Calculated properties

At the DFT (PBEsol) level, Pt4CuAl3 [P2/m] shows an incompressibility of 208 GPa.
At the SevenNet-l3i5 (machine-learned potential) level, tetragonal ZnHf [P4/nmm, tetragonal] (remark: doubtful: it relaxed to a cell whose proportions differ from the given one's by over 8%) shows an incompressibility of 104 GPa.
At the r2SCAN meta-GGA level, V2NbGa2 [P4/mbm] shows an incompressibility of 172 GPa.
In experiments on unstrained MgY (Pm-3m), the bulk modulus is 42 GPa (Voigt average from measured stiffnesses). According to HSE06 hybrid DFT, MgY [Pm-3m] (on the lattice of MgLa) has an incompressibility of 26 GPa.